DFT results

HSE06-D3(BJ)//r2SCAN+rVV10 predicts that bis(2,4-dimethylpentadienyl)ruthenium adsorbed on a full inhibitor layer of acetic acid (bound by AcOH + OH* → C2H3O2* + H2O; 3.4 per nm²), less one molecule per cell, on non-crystalline SiO2 with 4.1 surface OH groups per square nanometer (surface cell area 1.45 nm²) (remark: not checked against measurements; one patch of a glass that a learned potential made; the slab has a lower form) has a molecular adsorption energy (negative if bound) of -0.87 eV.
HSE06 on r2SCAN geometries gives an O atom (of a hydroxyl; neighbours Zn at 1.96 Å (which has 4 O), Zn at 2.06 Å (4 O), In at 2.27 Å (6 O); H at 1.007 Å; 1.01 Å from the defect) at interstitial H (charge -1; as a hydroxyl; nearest metals In at 2.3 Å, Zn at 2.4 Å, Zn at 2.6 Å, In at 2.7 Å and Zn at 2.7 Å) in amorphous oxide of In and Zn in the atomic ratio 1:3 (remark: such values missed their lab check; a learned potential made the glass; it may ionize in a larger cell; metals trap two of the electrons, and in HSE06 such forms are almost never as stable as charge +1) a quadrupole coupling C_Q of ¹⁷O of -3.65 MHz and a field-gradient asymmetry η of 0.40.
PBEsol ΔSCF on r2SCAN+rVV10 geometries gives a surface Ta atom (bonded to 5 N, and to O of the adsorbate; 0.1 Å below the adsorbate-free surface's top heavy atom; Ta-N 1.96 to 2.35 Å, Ta-adsorbate O 1.94 Å) beside reacted O3 (split into 3 × O (on Ta)) on structurally distorted (100)-oriented cubic TaN with a bare surface (coverage = 0.65/nm2) (remark: its lab check passed, but had no case like this; the thin slab distorts; the surface is metastable, as it has a lower form; the slab is probably too thin, so it may be 0.4 eV off; other products may be lower) a core-level Ta 4f7/2 binding-energy shift (relative to the substrate's own line) of 0.36 eV.
scalar-relativistic r2SCAN predicts that an isolated system of one neutral silicon atom and one neutral gold atom (lowest-energy state found, separate α and β spatial orbitals) has a net number of unpaired spins (0.6 Å apart) of 1, a net number of unpaired spins (0.7 Å apart) of 1, a net number of unpaired spins (0.8 Å apart) of 1, a net number of unpaired spins (0.9 Å apart) of 3, a net number of unpaired spins (1 Å apart) of 3 and a net number of unpaired spins (1.1 Å apart) of 3.
r2SCAN+rVV10 predicts that a 6-atom Cu cluster on Ru(0001), with a full layer of H in fcc hollows (lowest heaped or upright form) has a shortest Cu-Cu distance within the cluster of 2.30 Å, a shortest distance to a surface H atom of 1.88 Å, a net Bader charge on the cluster of 1.02 e, a net Hirshfeld spin moment on the cluster of 0.0 μB and an adhesion energy against the free cluster frozen in this shape (positive if bound) of 8.51 eV.
r2SCAN with HSE06 band edges gives hydrogen on the germanium site in zinc-blende GeSi a zero phonon line (electron capture at charge 0) of 0.63 eV, a relaxation energy (electron capture at charge 0) of 0.27 eV, a mean phonon energy (electron capture at charge 0) of 31 meV, a lower bound on the Huang Rhys factor (electron capture at charge 0) of 8.6, a classical barrier to nonradiative capture (electron capture at charge 0) of 0.13 eV and an emission width at 300 K (electron capture at charge 0) of 0.29 eV.
r2SCAN-D4//ωB97X-D3(BJ) predicts that gaseous PFBr (name: bromofluorophosphorus) (remark: not checked against measurements) has a vertical ionization energy of 8.84 eV, an adiabatic ionization energy of 8.70 eV, a vertical electron affinity of 0.91 eV, an adiabatic electron affinity of 1.15 eV and an anion vertical detachment energy of 1.32 eV.
PBEsol gives S impurity at the coincidence interface of (111)-oriented Rh and (0001)-oriented Ti (interfacial solute density of one atom per 1.00 nm², 16:13 surface cells in coincidence at 13.9°, titanium layer strained by 1.6% and 1.6%) (remark: the same calculation in r2SCAN missed its lab check; an idealized interface, with no sites tried inside the Ti; a lower, rearranged form isn't counted; the conductor would break within itself first) a Rice-Wang change in the work of separation per solute atom (negative if embrittling) (solute on the Rh fracture surface) of -2.13 eV.
scalar-relativistic r2SCAN gives an isolated system of one neutral boron atom and one neutral cesium atom (lowest state found, referenced to the free atoms) (remark: not checked against measurements) an interaction energy (2 Å apart) of 0.351 eV, an interaction energy (2.2 Å apart) of -0.593 eV and an interaction energy (2.4 Å apart) of -1.064 eV.
ωB97M-V//ωB97X-D3(BJ) predicts that gaseous GeCl3(dmae) (name: trichloro(2-dimethylaminoethoxy)germane) has a change in the cation's energy on relaxing from the neutral's geometry (the cation is rearranged) of -2.36 eV.
PBEsol gives polar orthorhombic (Pca21) ZrO2 with Ce on 6.25% of the cation sites ((001) film at -1% biaxial strain, one quasi-random Zr30Ce2O64 cell, uniform polarization reversal through the tetragonal structure) (remark: the same calculation in r2SCAN+rVV10 missed its lab check; real films switch at far lower fields) an intrinsic coercive field from the path's steepest slope (forward) of 8.5 MV/cm and an intrinsic coercive field from the path's steepest slope (backward) of 8.0 MV/cm.
PBE0-D3(BJ) gives gaseous HfCl3(SH) a Hf-Cl distance (centre to ligand) of 2.308 Å, a Hf-S distance (centre to ligand) of 2.399 Å, an intrinsic atomic orbital charge on the central Hf of 1.18 e and a Bader charge on the central Hf of 2.37 e.
ωB97X-D3(BJ) gives gaseous PbO2⁻ (doublet, anion of: lead dioxide) a harmonic wavenumber (mode 1 of 3 in ascending order) of 128 cm-1, a harmonic wavenumber (mode 2 of 3 in ascending order) of 368 cm-1 and a harmonic wavenumber (mode 3 of 3 in ascending order) of 706 cm-1.
r2SCAN+rVV10 predicts that a surface Mg atom (bonded to 5 O, and to F of the adsorbate; level with the adsorbate-free surface's top heavy atom) beside reacted F2 (split into 2 × F (on Mg)) on bare MgO(100) (coverage 0.71 per nm²) (remark: other products may be lower) has a shortest bond length Mg-O of 2.01 Å, a longest bond length Mg-O of 2.33 Å and a bond length Mg-F (to the adsorbate) of 2.16 Å.
r2SCAN+rVV10 on r2SCAN geometries gives Cu interstitial in a-ZrO2 (charge +1, Fermi level at the gap centre, ⟨lowest-energy site⟩ averaged over the simulation cells) (remark: not checked against measurements; a learned potential made the glass) a solution energy (against bulk Cu) of 0.19 eV and a solution energy (against a free Cu atom) of -3.95 eV.
r2SCAN+rVV10 predicts that wurtzite GaN with Y on 33.3% of the cation sites ((0001) film at +2% biaxial strain, one quasi-random Ga32Y16N48 cell) has a volume per cation site of 26.96 Å³, a c/a ratio of 1.496, a mean internal parameter u of 0.4003 and a mean in-plane stress (positive if tensile) of 4.6 GPa.